Computed values

compound & system & theory & remark & result \\
\hline
densified a-SiO$_2$ & reaction Si-O + H2 → Si-H + H-O of one molecule with one Si-O bond, average of 3 typical bonds & r2SCAN+rVV10 & barely checked against measurements; the glass is a bond-switching model; probably about 0.2 eV too low, to judge by coupled cluster on molecules; at some sites a higher saddle may lie on the way & energy of the transition state with respect to the separated reactants (free molecule and glass) 2.72 eV; E$_{TS}$ − E(lowest state of the molecule beside the bond) 2.59 eV \\
interstitial H in the near-interface region of a pseudomorphic In$_{0.5}$Ga$_{0.5}$P/GaAs(001) heterostructure & 0.4 Å into the GaAs layer from interface 1, coordination 1 P (q = +1) and 1 Ga (q = -1) & HSE06 & one site in one model; its depth differs with its charge; this method missed its lab check & thermodynamic charge transition level ε(+1/-1) referenced to the GaAs valence band maximum 0.85 eV; E$_c$ − E(+1/-1), GaAs 0.40 eV; thermodynamic charge transition level ε(+1/-1) referenced to the In$_{0.5}$Ga$_{0.5}$P valence band maximum 1.20 eV; E$_c$ − E(+1/-1), In$_{0.5}$Ga$_{0.5}$P 0.56 eV \\
WCl$_5$ adsorbed on chlorinated m-HfO$_2$($\bar{1}$11) (2.3 nm⁻² terminal Cl, 6.9 nm⁻² bridging Cl) & intact molecule, surface coverage 0.76 nm^-2 & r2SCAN+rVV10 & - & deformation energy of the substrate 0.10 eV; molecular deformation energy on adsorption 0.42 eV; interaction energy of the deformed adsorbate and surface -1.17 eV; non-local van der Waals contribution to the adsorption energy -0.46 eV; adsorption ΔZPE 0.02 eV; maximum adsorbate vibrational wavenumber (harmonic approximation) 408 cm-1 \\
amorphous Al$_2$O$_3$ with 7.2 OH groups/nm² & N atom (bonded to 2 H and C, and to Al of the surface) of intact adsorbed EtNH2, surface coverage 0.90 nm⁻² & PBEsol ΔSCF on r2SCAN+rVV10 geometries & one small patch, and a learned potential made the glass; the surface is metastable, as it has a lower form & BE(N 1s) relative to E$_{vac}$ of the surface prior to adsorption (single-line experimental calibration) 405.95 eV \\
baddeleyite (O$_2$Zr) & Sr–vacancy complex (Sr$_{Zr}$–V$_{O}$), ground-state structure at each charge state q & DD-r2SCAN & not checked against measurements & algebraically smallest eigenvalue of P$_{ij}$, the elastic dipole tensor, in the 0 charge state (positive if the crystal expands) 7.3 eV; P$_2$ (q = 0), elastic dipole tensor eigenvalue with P$_1$ ≤ P$_2$ ≤ P$_3$ (positive for expansion) 10.1 eV; largest eigenvalue of the defect force-dipole tensor at charge 0 (positive when the defect expands the lattice) 15.4 eV \\
beta-Ga$_2$O$_3$ & Mo dopant on a Ga site, charge 0, spin 3/2, on the Ga site with 6 O at a mean 2.00 Å, about Cs symmetry, nucleus: Ga with 4 O at 1.83 to 1.87 Å, 3.43 Å from the atom with the most spin, mean of 2 alike & HSE06 & - & ⁶⁹Ga nuclear quadrupole coupling eQV_zz/h 15.1 MHz; asymmetry of the EFG tensor 0.68; Voronoi spin population of the atom 0.003 electrons; s-orbital spin population in the atom's PAW sphere 0.002 electrons; atomic p spin population ρ$_p$ (PAW sphere) 0.002 electrons \\
Si & Sn–Ni complex (Sn$_{Si}$–Ni$_{i}$), charge +1, spin 1/2, about Cs symmetry, nucleus: Si with 3 Si at 2.34 to 2.36 Å, 1 Ni at 2.38 Å and 1 Sn at 2.66 Å, 2.38 Å from the atom with the most spin, mean of 2 alike & DD-PBE0 on HSE06 geometries & sensitive to the k-mesh; the isotropic part lacks core polarization & Fermi-contact hyperfine coupling a for silicon-29 1.80 MHz; anisotropic part b of the silicon-29 hyperfine interaction (where A∥ = a + 2b) -4.42 MHz \\
a-InGaZnO$_4$ cooled at a rate of 3 × 10¹² K/s & Ga atom (bonded to 5 O; 2.58 Å from the defect) at an O vacancy (charge 0; the missing O was bonded to 1 In, 1 Ga and 1 Zn; nearest metals Zn at 1.5 Å, In at 1.6 Å, Ga at 2.6 Å, Ga at 3.3 Å and In at 3.7 Å) & HSE06 on r2SCAN geometries & such values missed their lab check; a learned potential made the glass & ⁷¹Ga C_Q 25.1 MHz \\